formula	space group	case	method	result
(010)-oriented CdHg2S2Se surface	Cmc2_1, no. 36	7.3 Å film	hybrid DFT (HSE06)	average nearest-neighbor distance 2.489 Å; film thickness (nucleus to nucleus) 5.695 Å; minimum interatomic distance 2.419 Å
TaNiAl2	P4/mmm	(110) surface, 8.0 Å film	DFT (r2SCAN)	average nearest-neighbor distance 2.507 Å; film thickness (nucleus to nucleus) 6.169 Å; minimum interatomic distance 2.387 Å
Hf-Ti-Ga compound HfTi5Ga6	Immm, no. 71	(001) surface, 17.9 Å film	DFT (r2SCAN)	average nearest-neighbor distance 2.779 Å; film thickness (nucleus to nucleus) 16.14 Å; minimum interatomic distance 2.737 Å
calcium gold antimonide CaAuSb	-	(10-10)-oriented film, about 8 Å thick, with In for the outermost Au	DFT-PBEsol	average nearest-neighbor distance 2.935 Å; thickness t measured between outermost atomic centres 7.816 Å; separation between a replacement atom and the closest atom in the rest of the thin film 3.088 Å
(010)-oriented Sc2HfNiCu2Al3 surface	Amm2, no. 38	12.0 Å film	DFT (r2SCAN)	average nearest-neighbor distance 2.564 Å; film thickness (nucleus to nucleus) 10.69 Å; minimum interatomic distance 2.433 Å
LaCuS2	P3m1	(11-20) surface, 12.1 Å film	DFT (r2SCAN)	average nearest-neighbor distance 2.419 Å; film thickness (nucleus to nucleus) 10.56 Å; minimum interatomic distance 2.247 Å
Hf2Se	-	(0001) film, about 12 Å thick, with Sn for the outermost Hf	DFT-PBEsol	average nearest-neighbor distance 2.787 Å; thickness t measured between outermost atomic centres 10.56 Å; separation between a replacement atom and the closest atom in the rest of the thin film 3.032 Å
lutetium bismuth oxide LuBiO3	R3c, no. 161	(11-20) surface, 8.8 Å film	hybrid DFT (HSE06)	average nearest-neighbor distance 2.114 Å; film thickness (nucleus to nucleus) 8.290 Å; minimum interatomic distance 2.040 Å
BeP2	P41212	(001) surface, 17.0 Å film	hybrid DFT (HSE06)	average nearest-neighbor distance 2.138 Å; film thickness (nucleus to nucleus) 15.58 Å; minimum interatomic distance 2.102 Å
vanadium nickel germanide VNi2Ge	P2_1/m, no. 11	(010) surface, 3.8 Å film	DFT (r2SCAN)	average nearest-neighbor distance 2.325 Å; film thickness (nucleus to nucleus) 2.349 Å; minimum interatomic distance 2.178 Å
GaAl2N3	P31m	(10-10) surface, 14.1 Å film	DFT (r2SCAN)	average nearest-neighbor distance 1.867 Å; film thickness (nucleus to nucleus) 12.50 Å; minimum interatomic distance 1.786 Å
ZnSnPSb	Cc	(010) surface, 8.4 Å film	hybrid DFT (HSE06)	average nearest-neighbor distance 2.483 Å; film thickness (nucleus to nucleus) 6.936 Å; minimum interatomic distance 2.348 Å
barium palladium germanide BaPdGe3	I4mm, no. 107	(100) surface, 6.8 Å film	DFT (r2SCAN)	average nearest-neighbor distance 2.706 Å; film thickness (nucleus to nucleus) 4.748 Å; minimum interatomic distance 2.446 Å
Li-Sm-Bi compound Li3SmBi2	P-3m1, no. 164	(11-20) surface, 9.4 Å film	DFT-PBEsol	average nearest-neighbor distance 2.835 Å; film thickness (nucleus to nucleus) 7.415 Å; minimum interatomic distance 2.731 Å
Mg3Ag3Zn2	Immm	(100) surface, 5.0 Å film	DFT (r2SCAN)	average nearest-neighbor distance 2.732 Å; film thickness (nucleus to nucleus) 3.461 Å; minimum interatomic distance 2.644 Å
Mg-Hf-Bi compound MgHfBi	-	(100)-oriented film, about 11 Å thick ({110} on the underlying tetragonal axes), with Hg for the outermost Mg	DFT-PBEsol	average nearest-neighbor distance 2.973 Å; thickness t measured between outermost atomic centres 9.176 Å; separation between a replacement atom and the closest atom in the rest of the thin film 3.018 Å
Y5Au4Al	P4/mmm	(110) surface, 5.0 Å film	DFT (r2SCAN)	average nearest-neighbor distance 2.925 Å; film thickness (nucleus to nucleus) 2.711 Å; minimum interatomic distance 2.901 Å
calcium zinc germanide CaZnGe	P6_3/mmc, no. 194	(11-20) surface, 4.2 Å film	DFT (r2SCAN)	average nearest-neighbor distance 2.598 Å; film thickness (nucleus to nucleus) 2.061 Å; minimum interatomic distance 2.403 Å
Hf-V-Ga compound HfVGa	P4/nmm, no. 129	(100) surface, 5.5 Å film	DFT (r2SCAN)	average nearest-neighbor distance 2.578 Å; film thickness (nucleus to nucleus) 3.789 Å; minimum interatomic distance 2.434 Å
iron cobalt silicide Fe2Co5Si	Pbam, no. 55	(100) surface, 4.8 Å film	DFT (r2SCAN)	average nearest-neighbor distance 2.343 Å; film thickness (nucleus to nucleus) 4.152 Å; minimum interatomic distance 2.311 Å
Mg-La-Pd compound Mg3La2Pd2	C2/m, no. 12	(100) surface, 14.4 Å film	DFT (r2SCAN)	average nearest-neighbor distance 2.797 Å; film thickness (nucleus to nucleus) 12.58 Å; minimum interatomic distance 2.657 Å
indium gold cobalt antimonide In2AuCoSb2	-	(11-20)-oriented film, about 9 Å thick (on the ordered crystal's own axes), with Sn for the outermost In	DFT-PBEsol	average nearest-neighbor distance 2.597 Å; thickness t measured between outermost atomic centres 6.823 Å; separation between a replacement atom and the closest atom in the rest of the thin film 2.679 Å
Hf-Cu-Zn compound Hf4CuZn	P4/mmm, no. 123	(110) surface, 4.5 Å film	DFT (r2SCAN)	average nearest-neighbor distance 2.696 Å; film thickness (nucleus to nucleus) 2.889 Å; minimum interatomic distance 2.575 Å
calcium platinum phosphide Ca2PtP	Amm2, no. 38	(010) surface, 4.3 Å film	DFT (r2SCAN)	average nearest-neighbor distance 2.573 Å; film thickness (nucleus to nucleus) 2.820 Å; minimum interatomic distance 2.329 Å
MgZn6Ga2	Immm	(010) surface, 7.4 Å film	DFT (r2SCAN)	average nearest-neighbor distance 2.549 Å; film thickness (nucleus to nucleus) 8.081 Å; minimum interatomic distance 2.453 Å
Be-Ni-Zn compound Be6NiZn	R-3m, no. 166	(11-20) surface, 7.3 Å film	DFT (r2SCAN)	average nearest-neighbor distance 2.194 Å; film thickness (nucleus to nucleus) 6.570 Å; minimum interatomic distance 2.148 Å
niobium platinum germanide NbPtGe	P-6m2, no. 187	(11-20) surface, 10.8 Å film	DFT (r2SCAN)	average nearest-neighbor distance 2.590 Å; film thickness (nucleus to nucleus) 8.980 Å; minimum interatomic distance 2.459 Å
Ir-Pt compound IrPt	I4_1/amd, no. 141	(001) surface, 7.8 Å film	DFT (r2SCAN)	average nearest-neighbor distance 2.672 Å; film thickness (nucleus to nucleus) 5.837 Å; minimum interatomic distance 2.644 Å
ZnPSeS2	C2/m, no. 12	ultrathin sheet, 1 layer	HSE06+D3	average nearest-neighbor distance 2.162 Å; thickness t measured between outermost atomic centres 3.452 Å; cell length a 6.114 Å; unit-cell parameter b 10.41 Å
magnesium indium vanadium chloride MgInVCl6	P312, no. 149	(11-20) surface, 6.3 Å film	DFT (r2SCAN)	average nearest-neighbor distance 2.354 Å; film thickness (nucleus to nucleus) 5.863 Å; minimum interatomic distance 2.212 Å
Na4LiI5	Immm	(010) surface, 12.7 Å film	hybrid DFT (HSE06)	average nearest-neighbor distance 3.094 Å; film thickness (nucleus to nucleus) 9.891 Å; minimum interatomic distance 2.806 Å
nickel tantalum oxide NiTaO4	I4_1md, no. 109	(110) surface, 9.3 Å film	hybrid DFT (HSE06)	average nearest-neighbor distance 1.880 Å; film thickness (nucleus to nucleus) 9.018 Å; minimum interatomic distance 1.851 Å